hybrid DFT (HSE06) predicts that Sn₃PbO₈ (space group Pm) has a computed smallest valence-to-conduction band gap at the same k-point of 2.013 eV and an optical transition energy (median) of 9.145 eV.

TM gives Cu₅Co₇ (space group P3m1) (on the lattice of Rh5Co7) a DOS near EF (about ±0.4 eV) of 0.784 states/eV per atom, a spin polarisation near the Fermi level of -56.61 % and a maximum local spin moment of 1.728 μ_B.

DFT (PBEsol) gives Tl₄HClBr₂ (space group P2/m) a polycrystalline transverse sound velocity of 0.966 km/s and a ΘD (elastic) of 104.2 K.

PET-OMAD-S (machine-learned potential) predicts that BeHgZn₂Se₄ (space group R3m) has a lowest zone-centre optic mode frequency (negative when imaginary) of 17.39 cm-1.

MACE-MPA-0 (machine-learned potential) gives Hf₂TaPtSi₄ (space group Pmm2) (remark: doubtful: it relaxed to a cell whose proportions differ from the given one's by over 8%) a V/N of 16.6 A^3/atom.

PET-OMat-S (machine-learned potential) gives LaAgPb₂Al (space group I4̄m2) a V/N of 27.0 A^3/atom.

hybrid DFT (HSE06) predicts that Cd₂AlBiO₆ (space group R3) has a V/N of 11.7 A^3/atom.

MS1 gives Hg₃HfSe₂Br₆ (space group P2₁/c) (remark: doubtful: it includes the strain energy of another functional's geometry) a formation energy of -0.86 eV per atom.

hybrid DFT (HSE06) gives Sc₂CuAgO₄ (space group C2/m) (at 4.5 GPa) a computed VBM–CBM gap of 3.70 eV.

EV93 gives Zn₂CdBe₄STe₆ (space group Cm) a computed VBM–CBM gap of 2.02 eV.

hybrid DFT (HSE06) gives H4SnNBr3 (space group R3) a formation energy of -0.70 eV per atom.

SevenNet-l3i5 (machine-learned potential) predicts that Cu₂Al (space group I4/mmm) (on the lattice of Ni2Al) has an elastic constant C44 of 84.82 GPa, a Voigt-Reuss-Hill Poisson ratio ν_VRH of 0.390, a polycrystalline longitudinal elastic wave velocity vl of 5.435 km/s, a polycrystalline transverse sound velocity of 2.306 km/s and a ΘD (elastic) of 343.4 K.

rev-vdW-DF2 gives ZnAs₂Te (space group R3m) a crystallographic density Dx of 5.593 g/cm^3, a mean nearest-neighbor separation of 2.544 Å, a cell length a of 4.040 Å, a c of 21.60 Å and an As-site bond distance averaged over the first neighbor shell of 2.596 Å.

DFT (r2SCAN) predicts that Cs2ScAlF4Cl4 (space group I4/mmm) (remark: doubtful) has an electron band mass of 6.65 m_e.

hybrid DFT (HSE06) predicts that weberite-type La₃NbO₇ (space group Pnma) (+2.4% biaxial strain in the (100) plane) has a computed smallest valence-to-conduction band gap at the same k-point of 4.535 eV and a hole effective mass (harmonic mean over directions) of 2.668 m_e.

DFT (PBEsol) gives Rb₂InH₅ (space group P4/mmm) an electron band mass of 0.39 m_e.

OFR2 gives ordered Al₀.₅Ga₀.₅ (space group R3̄m) (-1.5% biaxial strain in the (0001) plane, other dimensions held) a DOS near EF (about ±0.2 eV) of 0.384 states/eV per atom, a Fermi velocity averaged over the Fermi surface of 14.19 10⁵ m/s, a strain energy per atom of 5.810 meV atom⁻¹ and a mean in-plane normal stress in the tension-positive convention of -2.991 GPa.

optB88-vdW predicts that TiTe₃Se (space group Ama2) has a DOS near EF (about ±0.2 eV) of 0.347 states/eV per atom.

DFT (r2SCAN) gives MnAg6Pt2 (space group Immm) (spins alternating (110) planes) (remark: doubtful: it includes the strain energy of another functional's geometry) an E − EFM (FM-initialized reference) of 51.72 meV per Mn atom.

Measurements on unstrained TiO2 (anatase, I41/amd) find an electron mass of 1 m_e (single crystal). DFT (r2SCAN) gives baddeleyite-type TiO₂ (+2% uniaxial strain along [010]) an electron band mass of 1.71 m_e.

DFT (PBEsol) predicts that Mn2AlB2 MAB phase (space group Cmmm) (+2.4% biaxial strain in the (100) plane) has a maximum distance from Al to its first-shell neighbors of 2.311 Å and a strain along the (100) plane normal of -1.538 %.

BEEF-vdW gives Ge₆Se₅Te (space group C2/m) (at 2 GPa) (remark: doubtful: the gap is so narrow that the bands may be crossed or inverted) a computed smallest valence-to-conduction band gap at the same k-point of 0.135 eV.

HISS predicts that Ta₂WMo₆ (space group C2/m) has a computed VBM–CBM gap of 0.00 eV.

PBEsol+DMFT gives Ba₂CuO₃ (space group Immm) (+1.2% biaxial strain in the (001) plane) a computed VBM–CBM gap of 0.00 eV.